DFT results

| Compound | Symmetry | Theory | Remark | Mixing enthalpy with respect to Fm3̄m BaS and Fm3̄m BaO [meV per atom] |
|---|---|---|---|---|
| Ba₄SO₃ | Pm3̄m, no. 221 | DFT-PBE | doubtful: it includes the strain energy of another functional's geometry | 171.9 |
| Ba₄S₃O | Pm3̄m, no. 221 | DFT (LDA) | doubtful: the cell and its end members may not have kept one structure | 148.5 |